First-principles data

| Compound | Space group | Case | Theory | Remark | Result |
|---|---|---|---|---|---|
| Ti in place of one Al atom 4.4 Å below the Al/Ir-terminated IrAl(110) surface | - | - | r²SCAN+rVV10 on rescaled rev-vdW-DF2 geometries | the same calculation in rev-vdW-DF2 missed its lab check on pure metals | substitution energy (Ti taken from solid Ti, Al returned to solid Al) -0.01 eV |
| ion-pair production in the gas phase (e + ZrHF → ZrF⁺ + H⁻ + e) | - | - | ωB97M-V//ωB97X-D3(BJ) | not checked against measurements | thermochemical threshold energy at 0 K 8.95 eV |
| clean copper (111) surface | - | reaction Ru(tmm)(CO)3 → Ru(tmm)(CO)2* + CO* (Ru(tmm)(CO)3 = tricarbonyl(trimethylenemethane)ruthenium) at a full inhibitor layer of CF3COOH (bound by CF3COOH → C2O2F3* + ½ H2; 6.1 per nm²), less one molecule per cell,, 1.48 nm² cell, gas at 10 Pa | transition-state theory on optB88-vdW//r²SCAN+rVV10 | not checked against measurements; a surface atom is drawn up, over an unknown barrier; an unconfirmed saddle; the inhibitors move aside, over an unknown barrier; with estimated vibrations | log10 of the rate constant of the reaction from the adsorbed state in s⁻¹ (250 °C) -4.9 |
| the first intermediate in the aqueous cleavage of the Si-N bond of Si(NH2)2-NH in the ring Si(NH2)2NH(SiH2NH) (a cluster model of silicon nitride) by HF with H3O⁺ | - | 3 further explicit waters, etchant at 1 mol/L, its parts already together, associative path; at this point: adduct | B3LYP-D4/C-PCM | - | Si-N distance (bond to the leaving group) 1.808 Å; Si-F distance (new bond) 1.656 Å; angle between the new bond and the bond to the leaving group 114 degrees |
| rutile-structured TiO<sub>2</sub> | - | (001) film at +0.5% biaxial strain, space group P42/mnm | DFT-LDA | not checked against measurements | strain energy relative to the stress-free cell 2.0 meV per formula unit; mean in-plane stress (positive if tensile) 2.0 GPa |
| Ru(dmbd)(CO)3 adsorbed on Ru(0001) precovered with 7.5 H per nm² | - | 1.59 nm² cell, dmbd: 2,3-dimethylbutadiene | r²SCAN+rVV10//rev-vdW-DF2 | the same calculation in rev-vdW-DF2 missed its lab check on clean surfaces; a ligand is bound by another atom than usual; an adsorbed state may be short-lived | change in adsorption energy from the clean surface (positive if weaker) 0.29 eV |
| Al,Gd-codoped polar orthorhombic (Pca2_1) Hf<sub>0.5</sub>Zr<sub>0.5</sub>O<sub>2</sub> with Al on 6.25% and Gd on 6.25% of the cation sites and compensating vacancies on 3.12% of the O sites | - | stress-free, one quasi-random Hf14Zr14Al2Gd2O62 cell, single domain, axis 1 the long one and 3 along the polarization as counted from fluorite | r2SCAN meta-GGA | not checked against measurements; functionals disagree widely | piezoelectric constant d33,f of a clamped film (along c) -5.56 pm/V |
| bixbyite In2O3 | Ia-3 | vacancy of In, charge +2, spin 3/2, on the In site with 6 O at a mean 2.19 Å, about C2 symmetry, nucleus: In with 6 O at 2.13 to 2.20 Å, 2.17 Å from the atom with the most spin, mean of 2 alike | DD-PBE0 on HSE06 geometries | a lower, rearranged state exists; the state is in doubt; the ground state is unsure; the isotropic part lacks core polarization | isotropic ¹¹⁵In hyperfine coupling a -39.2 MHz; axial ¹¹⁵In hyperfine coupling b (A∥ = a + 2b) 0.32 MHz |
| a Si dangling bond (backed by two Si and one O) near the interface of HfO2 on Si(001) | - | 0.4 Å into the Si from interface 1, the upper (001) face of Si against HfO2, total charge 0, reaction: Si• + H2 → Si-H + H | RPBE | one path at one site in one model; the released atom ends up bonded, not free; the same calculation in HSE06 missed its lab check | energy of the initial state relative to the neutral dangling bond alone and H2 in the gas 0.49 eV; energy of the transition state relative to the neutral dangling bond alone and H2 in the gas 1.31 eV; reaction energy from separated reactants to separated products 1.18 eV |
| V_O–S complex near the a-Al<sub>2</sub>O<sub>3</sub>/a-In<sub>3</sub>GaZn<sub>2</sub>O<sub>8</sub> interface | - | 0.4 Å into the amorphous Al2O3 from interface 1 | HISS | one site in one model; the passivant doesn't stay bonded at the defect; its depth differs with its charge; the same calculation in HSE06 missed its lab check | transition level above valence band of amorphous In3GaZn2O8 (+4/+2) 2.02 eV |
| reaction Ir(acac)(CO)2(g) + 1/2 BH3(g) → Ir(s) + 1/2 BH2OC(CH3)(CHC(CH3)(O))(g) + 2 CHCOH(g) + 1/2 CO2(g) | - | acac: acetylacetonate | ωB97M-V with measured sublimation enthalpies | this method missed its lab check | reaction enthalpy at 298 K 3.80 eV |
| intermediate in the aqueous cleavage of the Si-H bond of Si(OSiH3)(SiH3)(OH)-H (a cluster model of silicon with oxygen) by water | - | 3 further explicit waters, in pure water, associative path; at this point: adduct | B3LYP-D4/C-PCM | - | Si-H distance (bond to the leaving group) 1.497 Å |
| the aqueous cleavage of the Si-N bond of Si(NHSiH3)3-NH2 (a cluster model of silicon nitride) by H3PO4 with H3O⁺ | - | 3 further explicit waters, etchant at 1 mol/L, its parts already together, associative path | ωB97M-V/C-PCM//B3LYP-D4 | this method missed its lab check; in ωB97M-V/SMD it lies below a neighboring minimum, so is no barrier from that side | Gibbs energy of the first transition state relative to the separated reactants (Si-O forms, 25 °C) -6.8 kJ/mol |
| SiH3Cl adsorbed on hydroxylated monoclinic ZrO2(-111), with 4.5 bridging OH per nm² | - | coverage 0.75 per nm², intact | r²SCAN+rVV10 | not checked against measurements; a bond of the surface opens | adsorption energy (negative if bound) -1.61 eV |
| tetragonal TiIr | - | r2SCAN structure | r²SCAN with spin–orbit coupling | the lattice has imaginary phonons at 295 K in one or more functionals | mean Fermi velocity 5.17 ×10⁵ m/s |
| gaseous SiCl2(NCMe)⁻ | - | doublet, in loosely held pieces, anion of: (acetonitrile)dichlorosilicon | ωB97X-D3(BJ) | - | zero-point energy 1.322 eV |
| cubic C | Fd-3m | Li on a lattice site (LiC), charge +1, 2 unpaired electrons, Li relaxed off the site, no free-carrier scattering, 1e20 defects/cm³ | HSE06 (partly with r²SCAN force constants) + T-matrix and Boltzmann transport | the same calculation in r2SCAN missed its lab check on dopants that give free carriers; leaves out scattering by the defect's spin or reorientation; from a small supercell, whose images affect the defect strongly; rough, as a distortion around the defect is nearly unstable | mean phonon-defect scattering rate from the force-constant change alone (4 THz) 0.68 ns⁻¹; mean phonon-defect scattering rate from the force-constant change alone (6 THz) 4.3 ns⁻¹; mean phonon-defect scattering rate from the force-constant change alone (8 THz) 20 ns⁻¹; mean phonon-defect scattering rate from the force-constant change alone (12 THz) 210 ns⁻¹; mean phonon-defect scattering rate from the force-constant change alone (16 THz) 150 ns⁻¹; mean phonon-defect scattering rate from the force-constant change alone (24 THz) 120 ns⁻¹ |
| amorphous SiO<sub>2</sub> with 4.1 OH per nm², carrying the product of O-H* + MoOCl<sub>4</sub> → O-MoOCl<sub>3</sub>* + HCl | - | H2 adsorbed, 1.45 nm² cell, gas at 10 Pa | transition-state theory on HSE06-D3(BJ)//r²SCAN+rVV10 | not checked against measurements; one patch of a glass that a learned potential made; the slab has a lower form | log10 of the equilibrium fractional coverage by the intact molecule, ignoring reactions (250 °C) -6.6 |
| amorphous InGaZnO<sub>4</sub> cooled from the melt at 3 K/ps | - | O atom (bonded to 1 In, 1 Ga and 1 Zn at 1.81 to 2.03 Å), defect-free, quenched sample 4 | LAK on r²SCAN geometries | such values missed their lab check; a learned potential made the glass | quadrupole coupling C_Q of ¹⁷O 5.11 MHz |
| HfSiO<sub>4</sub> in non-crystalline form | - | reaction Hf-O + H2O → Hf-OH + H-O of one molecule with one Hf-O bond, mean over 3 typical bonds | r²SCAN on r²SCAN+rVV10 geometries | barely checked against measurements; a learned potential made the glass; probably about 0.2 eV too low, to judge by coupled cluster on molecules; the search is unsure in glasses with a metal; many such bonds gave no path; at some sites the attacked bond doesn't fully break | transition-state energy (relative to the free gas and the empty glass) 0.52 eV |
| gas-phase dissociative electron attachment e⁻ + GeEtCl3 → GeCl3 + C2H5⁻ | - | - | PBE0-D3(BJ)//ωB97X-D3(BJ) | not checked against measurements | thermochemical threshold energy at 0 K 3.51 eV |
| gas-phase reaction CH2NH → CHNH + H | - | - | a collision-limit estimate on ωB97M(2)//PBE0-D3(BJ) with Lindemann falloff | not checked against measurements | log10 of an upper bound on the rate constant in s⁻¹ (300 °C, in 100 Pa of N2) -23.3 |
| In,Nb-codoped polar orthorhombic Hf<sub>0.5</sub>Zr<sub>0.5</sub>O<sub>2</sub> (Pca2₁) with 12.5% In and 12.5% Nb on the cation sites | - | stress-free, one quasi-random Hf12Zr12In4Nb4O64 cell, single domain, axis 1 the long one and 3 along the polarization as counted from fluorite | r²SCAN+rVV10 | - | clamped-ion piezoelectric constant e33 0.63 C/m²; internal-strain part of the piezoelectric constant e33 -2.38 C/m²; clamped-ion elastic constant C33 430 GPa |
| an N vacancy near the interface of SiO2 on Si3N4 | - | 5.8 Å into the amorphous Si3N4 from interface 1, at a site bonded to 3 Si, Fermi level at the VBM of amorphous Si3N4, against N2 molecules | HISS | one site in one model; includes a wider rearrangement of the stack; the carrier is trapped on other atoms nearby; not converged with the cell's size; not checked against measurements | formation energy (charge +2) 1.29 eV |